DFT results

When Er-substituted m-phase ZrO2 (P21/c) with an Er cation fraction of 6.25% and a compensating O-vacancy fraction of 1.56% (clamped to the polar phase's (001) plane at -2% biaxial strain, in its own lowest orientation, one quasi-random Zr30Er2O63 cell) is calculated with r2SCAN+rVV10, the Born effective charge Z* of Er (average) is 3.90 e, the Born effective charge Z* of Zr (average) is 5.28 e and the Born effective charge Z* of O (average) is -2.64 e.